[r²SCAN] Sr2Ga3Al (space group #187), silicon on the gallium site (site 2 of 3), 1 in 12: cell parameter a = 4.326 Å, c-axis length = 9.620 Å, average distance from the dopant site to its 3 nearest neighbors = 2.497 Å, relative change in volume per atom = -0.926 %
[r2SCAN+D4] Cs2BaCd2Se4 (space group #12), chlorine on the selenium site (3-fold site), 1 in 12 (remark: doubtful: it includes the strain energy of another functional's geometry): substitution energy E_sub = 0.2 eV
[PBEsol] KNa2VO4 (space group #121): volume = 15 Å³ per atom
[vdW-DF-cx] VNi3 (space group P63/mmc) (remark: doubtful: it includes the strain energy of another functional's geometry): formation energy per atom = -0.3 eV atom⁻¹
[PBEsol] Ru2NiGa3 (space group P4/mmm): cell parameter a = 2.991 Å, c-axis length = 8.666 Å, crystallographic density Dx = 10.07 g/cc, mean nearest-neighbor separation = 2.550 Å, average distance between Ru and its 8 nearest neighbours = 2.574 Å
[PBEsol] HfCuGaAl (space group Pmmm), neutral Cu-on-Ga antisite, 32-atom cell: electronic density of states near the Fermi level (within about 0.4 eV) = 0.404 states/eV per atom
[LDA] RuIr5 (space group #123), (110) facet, 3.8 Å film: work function Φ = 5.6 eV
[rVV10] In3Ga3SSe5 (space group #8), two-dimensional (2D) nanosheet, 1 layer: cleaving energy = 0.3 J m-2
[HISS] Co2NiAl3 (space group #156), (11-20) facet, 6.7 Å film (remark: doubtful: it includes the strain energy of another functional's geometry): specific surface energy = 1.4 J m-2
[r²SCAN] Ti10Al3Sb3 (space group P-62m), Cd substituting for Sb, 1 in 6: cell parameter a = 7.863 Å, c-axis length = 5.313 Å, average distance from the dopant site to its 11 nearest neighbors = 2.862 Å, relative change in volume per atom = -0.002 %
[PET-OMat-S (machine-learned potential)] Ge4C (space group #2), arsenic on the germanium site (site 4 of 4), 1 in 24: substitution energy E_sub = 0.0 eV
[PET-MAD-S 1.6 (machine-learned potential)] Pd5Sn (space group R32), neutral Sn-on-Pd antisite (next to 10 Pd and 2 Sn), 24-atom cell, Sn-rich: E_form = -1.1 eV
[LDA] ZrTiCoPd, film, in (110) orientation,, about 8 Å thick (on the ordered crystal's own axes), with Ir for the outermost Co: work function Φ = 4.3 eV
[HSEsol] CoPtNi2 (space group #99), (110) facet, 7.4 Å film: total magnetic moment per atom = 1.1 μB/atom
[SevenNet-0+D3(BJ) (machine-learned potential)] Bi3InSe6 (space group #8), silicon on the bismuth site (site 2 of 3), 1 in 9: substitution energy E_sub = 0.7 eV
[LDA] Nb2Sn4S6Se5Cl (space group #156), far pair (remark: doubtful: it includes the strain energy of another functional's geometry): pairwise interaction energy ΔE_int (positive = repulsive) = -0.064 eV
[mTASK] SrMgCuF8 (space group #8): total magnetic moment per atom = 0.1 μB/atom
[HSE06] HfGeS (space group P4/nmm), (100) surface, 3.6 Å film: theoretical Eg = 0.0 eV
[PBEsol] Y5Ag2In (space group #140), mercury on the indium site, 1 in 4: substitution energy E_sub = 0.1 eV
[r²SCAN] Ta5Co (space group #12), (100) facet, 9.6 Å film: total magnetic moment per atom = 0.4 μB/atom
[vdW-DF2] Fe7Ni (space group P4/mmm): total magnetic moment per atom = 2.3 μB/atom
[LDA] CaMgYZn (space group #216), (110) facet, 5.2 Å film (remark: doubtful: it includes the strain energy of another functional's geometry): specific surface energy = 0.7 J m-2
[r²SCAN] AgAl3P2Te2 (space group P-4m2): conduction-band effective mass = 0.41 m₀
[r2SCAN+SOC] Ti3WAl2C2 (space group P3m1), Ag substituting for Ti (site 2 of 3), 1 in 12: substitution energy E_sub = 4.1 eV